O atom loss from gaseous TeO2F2 to form TeOF2 was studied in r2SCAN-D4//ωB97X-D3(BJ) (remark: not checked against measurements), where its D_0 equals 1.97 eV.
Within ωB97M-V/SMD//B3LYP-D4, Sc–O bond scission in Sc(OH)2(H2O)-OSc(OH)2(H2O), a molecular model of Sc2O3, via acidic hydrolysis with H3O⁺ in water (3 extra explicit H2O, [etchant] = 1 M, hydrolysis pathway) (remark: this method missed its lab check; the change with temperature is unreliable; the metal has fewer neighbors than in many solids, so may react far more easily than its film; the metal may hold too few waters; ωB97M-V's barriers on metals are below measured ones; forms with a further bridge, which can be much lower, were left out) is found to have a Gibbs energy of activation at 80 °C taken as the largest increase from the reactants or any preceding minimum of 67.9 kJ mol⁻¹, a log₁₀(k_TST/s⁻¹) per bond (80 °C, [etchant] = 1 M) of 2.8, a Gibbs energy of activation at 160 °C taken as the largest increase from the reactants or any preceding minimum of 73.0 kJ mol⁻¹ and a log₁₀(k_TST/s⁻¹) per bond (160 °C, [etchant] = 1 M) of 4.2.
Within DFT-PBEsol, Ru (No. 225) (under [100] uniaxial tensile stress) is found to have a σ_true at 1% tensile strain of 3.40 GPa, a σ_true at 2.5% tensile strain of 8.43 GPa and a σ_true at 5% tensile strain of 17.2 GPa.
Within RPBE, S substituting for Si at the (103)[010] symmetric tilt grain boundary in C11b MoSi2 (one solute atom per 0.99 nm²) (remark: not checked against measurements) is found to have a solute-induced change in the work of separation per solute atom in the Rice-Wang model, lowest-energy site on either fracture surface (negative = embrittling) of -2.43 eV.
the surface reaction Mo(HCl)(NH2)Cl(ads) → Mo(NH2)Cl(ads) + HCl(ads) on Mo/N-terminated β-Mo2N(001) was studied in optB88-vdW//rev-vdW-DF2 (remark: this method puts whole depositions too far uphill; the program warned about an electronic state), where its ΔE of reaction with adsorbates at infinite separation equals 0.00 eV.
A Ga atom (bonded to 4 O at 1.80 to 1.89 Å) in amorphous InGaO_x (In/Ga = 1/1) (pristine, quenched model 3) was studied in LAK on r2SCAN geometries (remark: such values missed their lab check; a learned potential made the glass), where its ⁷¹Ga C_Q equals -17.8 MHz.
A Zn atom (with a share of the trapped electrons; neighbours O at 2.01 and 2.02 Å; nearest metal In at 2.87 Å; 1.52 Å from the defect) at an O vacancy (charge 0; the missing O was bonded to 2 In, 1 Ga and 1 Zn; nearest metals Zn at 1.5 Å, In at 1.9 Å, Ga at 2.5 Å, In at 2.6 Å and Zn at 3.1 Å) in In-Ga-Zn oxide (amorphous, 2:1:2 metal atomic ratio) was studied in DFT-r2SCAN (remark: such values missed their lab check; a learned potential made the glass), where its C_Q (e²qQ/h) of ⁶⁷Zn equals 36.5 MHz and its asymmetry parameter of the nuclear quadrupole interaction equals 0.25.
the gas-phase Cl-loss channel ClNO⁻ → NO⁻ + Cl (parent anion made up of loosely bound fragments) was studied in ωB97M-V//ωB97X-D3(BJ) (remark: not checked against measurements), where its 0 K dissociation energy equals 3.66 eV.
Within ωB97M-V/SMD//B3LYP-D4, the second transition state (TS2) on the pathway in which NH2O⁻ attacks Si(OH)2F-OSi(OH)3 (a cluster representing SiO2) in water and breaks its Si–O bond (3 further explicit waters, etchant at 1 mol/L, associative path; at this point: Si-O breaks) is found to have a Si-O Wiberg bond order (bond to the leaving group) of 0.21, a central Si atomic charge (IAO) of 1.94 e and an IAO partial charge of the leaving oxygen atom of -1.04 e.
A Si atom (in Cl3Si; bonded to 3 Cl, and to Si of the surface) of reacted SiCl4 (split into Cl3Si (on Ni and Si) and Cl (on Si)) on clean NiSi(010) surface (indexed in Pnma with b as the shortest axis) (adsorbed at an areal density of 0.89/nm²) was studied in RPBE ΔSCF on r2SCAN+rVV10 geometries (remark: not checked against measurements; the thin slab distorts; the surface is metastable, as it has a lower form; other products may be lower), where its XPS chemical shift of Si 2p3/2 vs. Si bonded to 4 Cl in SiCl4(g) (adsorbate-free surface work function added) equals -3.53 eV.
Within PBE0-D3(BJ)/SMD//B3LYP-D4, Si–N bond cleavage by HF together with H3O⁺ in the silicon nitride cluster model Si(NH2)2(OH)-NHSiH3 in aqueous solution (3 extra explicit H2O, [preassociated etchant] = 1 M, associative mechanism) (remark: this method missed its lab check; in ωB97M-V/SMD it lies below a neighboring minimum, so is no barrier from that side) is found to have a ΔG(separated reactants → TS2) at 25 °C with 2 H transfers in TS2 of -57.8 kJ mol⁻¹.
Mo at an interstitial site in c-BP was studied in DD-RSH-CAM (remark: a lower state may be missing; this method missed its lab check on levels), where its no-phonon line energy for electron trapping by the defect in charge state +1 equals 1.24 eV, its relaxation energy for electron capture in charge state +1 equals 0.13 eV, its average phonon energy ⟨ħω⟩ for electron trapping at a defect of charge +1 equals 50 meV, its HR factor S, lower limit (e⁻ capture, charge state +1) equals 2.7, its classical activation energy for non-radiative electron capture by a centre of charge +1 equals 2.29 eV and its luminescence peak if a centre of charge +1 captures an electron radiatively equals 1.11 eV.
Within HSE06 ΔSCF on r2SCAN geometries, an In atom (with a share of the trapped electrons; neighbours O at 2.13, 2.23, 2.38 and 2.46 Å; nearest metal Ga at 3.14 Å; 3.99 Å from the defect) at interstitial H (charge -1; as a hydroxyl; nearest metals Zn at 2.4 Å, Ga at 2.5 Å, In at 2.6 Å, In at 2.7 Å and Zn at 3.0 Å) in amorphous phase of InGaZnO4 (3 K/ps quench) (remark: not checked against measurements; a learned potential made the glass; it may ionize in a larger cell; metals trap two of the electrons, and in HSE06 such forms are almost never as stable as charge +1; includes a lasting rearrangement of the glass; without the cell's charged background, about 0.2 eV higher per unit of positive charge) is found to have an In 3d chemical shift in binding energy, referenced to the average of all In sites in the defect-free film of -0.93 eV.
Within harmonic transition-state theory on optB88-vdW//rev-vdW-DF2, the surface reaction of acac ligands with adsorbed CH3OH to adsorbed Hacac and CH3O on Mo(111) (Hacac: acetylacetone (enol), acac: acetylacetonate) (remark: the same calculation in rev-vdW-DF2 missed its lab check on barriers; the saddle has no imaginary mode on a rigid slab) is found to have a log10 of the forward rate constant in s⁻¹ at 200 °C, per site at unit coverages of 12.2, a log10 of the forward rate constant in s⁻¹ at 300 °C, per site at unit coverages of 12.2, a log10 of the forward rate constant in s⁻¹ at 400 °C, per site at unit coverages of 12.2 and a log10 of the reverse rate constant in s⁻¹ at 300 °C, per site at unit coverages of 12.1.
An O atom (neighbours In at 2.11 Å (which has 5 O), In at 2.23 Å (4 O), In at 2.25 Å (5 O), In at 2.34 Å (5 O); 2.09 Å from the defect) at an O vacancy (charge +2; the missing O was bonded to 4 In; nearest metals In at 2.1 Å, In at 2.3 Å, In at 2.7 Å, In at 2.9 Å and In at 3.2 Å) in In-Ga-Zn oxide (amorphous, 10:1:1 metal atomic ratio) was studied in r2SCAN with a full core hole (remark: such values missed their lab check; a learned potential made the glass), where its oxygen K-edge absorption threshold shift ΔE relative to the same atom in the absence of the defect equals 0.20 eV and its shift in the center of gravity of the O K-edge absorption relative to the same atom without the defect equals -0.05 eV.
Within DFT-PBEsol, random substitution of silicon by niobium in NbSi2 (No. 180) (defect-to-lattice-site ratio 12.2:100, corresponding to 18% of the silicon positions) is found to have a density ρ of 6.25 g/cm³ and a volume change relative to the perfect crystal with the same number of lattice sites (uncertainty at least 0.5 percentage points) of 6.0 %.
Substitutional Ni on the Ti site in C54 TiSi2 was studied in DFT-PBEsol (remark: not checked against measurements), where its formation energy relative to the unstrained crystal at -1.5% hydrostatic volume strain equals -75 meV, its formation energy relative to the unstrained crystal at +1.5% hydrostatic volume strain equals 69 meV, its formation energy relative to the unstrained crystal at -2% biaxial strain in the (001) plane equals -246 meV, its formation energy relative to the unstrained crystal at +2% biaxial strain in the (001) plane equals 128 meV, its change in defect formation energy at -1% strain under uniaxial stress along [100] equals -66 meV and its change in defect formation energy at +1% strain under uniaxial stress along [100] equals 53 meV.
a free-standing (101) film of 5 cation layers cut from tetragonal (P42/nmc) ZrO2 (indexed on a 3.6 × 3.6 × 5.2 Å cell, with 4 × (O added as a peroxide) on each face per 45 Å² cell) was studied in r2SCAN+rVV10 (remark: not checked against measurements), where its mean bond length of peroxide O bound to 3 cations (at the face with the lower vacuum level) equals 2.24 Å and its mean Bader charge of peroxide O bound to 3 cations (at the face with the lower vacuum level) equals -0.72 e.
Within B2GP-PLYP-D3(BJ)//ωB97X-D3(BJ), the gas-phase dissociative electron attachment e⁻ + CH2FCH=CH2 → CH2FCCH2 + H⁻ (parent molecule: 3-fluoropropene) (remark: not checked against measurements) is found to have a 0 K thermochemical threshold energy of 4.07 eV.
gadolinium–silicon co-doped tetragonal ZrO2 (P42/nmc), on 12.5% and 6.25% of cation sites respectively, with 3.12% of O sites vacant as compensation (no applied stress, one SQS realization with cell contents Zr26Gd4Si2O62) was studied in DFT-r2SCAN (remark: the same calculation in r2SCAN+rVV10 missed its lab check; the polar phase is strongly distorted; the tetragonal cell is distorted, and is tetragonal only on average), where its energy above the polar orthorhombic phase (Pca2_1) equals -61.4 meV per formula unit.
Within ωB97M-V/SMD//B3LYP-D4 with no outer waters, the aqueous conversion of [Cu(C3H3NS)(H2O)3]⁺ (distorted tetrahedral, singlet, ligand bound by 1 ring N) to [Cu(C3H3NS)(H2O)]⁺ (linear, singlet, ligand bound by 1 ring N) (balanced by liquid water; ligand, in any protonation state: thiazole) (remark: not checked against measurements) is found to have a ΔG°(25 °C) of -12.7 kJ mol⁻¹.
the transition state of the gas-phase reaction RuCp2 + SiH(NH2)3 → RuHCp + Si(NH2)3(cyclo[CHCHCHCHCH]) (singlet path; second reactant: a molecular model of a hydride on nitride; surface modeled: silicon nitride) was studied in ωB97X-D3(BJ) (remark: another of the model's groups binds in the highest saddle, which may lie too low), where its imag. freq. (abs. value) equals 150 1/cm, its internuclear distance R(Ru–Si) of the additional bond between the two reactant fragments equals 2.40 angstrom, its Mayer bond order of the additional Ru–Si bond between the two reactants equals 0.45, its internuclear distance R(Ru–N) of the additional bond between the two reactant fragments equals 2.17 angstrom, its Mayer bond order of the additional Ru–N bond between the two reactants equals 0.42 and its net charge of the first reactant fragment from Hirshfeld population analysis equals -0.06 e.
Within DFT-r2SCAN, a free-standing (110) slab, 0.76 nm thick, of Cu (No. 225) (6 atomic planes, ordered array of 5.5 H adatoms per nm² on the upper surface) is found to have a N(EF) per atom of the conductor of 0.239 states/(eV atom).
The recoil ejection of Cl from the surface of slab of Si(100)-(2×1) with each dimer atom capped by one H and 3.4 caps per nm² subsequently exchanged for Cl (outermost Cl atom with 1 Cl-Si bond to the surface, recoil along the outward surface normal, 1.18 nm² cell, 0 K) was studied in PBEsol on r2SCAN geometries (remark: the same calculation in r2SCAN missed its lab check on differences between elements' cohesive energies), where its energy to remove a neutral Cl atom to infinity without relaxation equals 4.38 eV.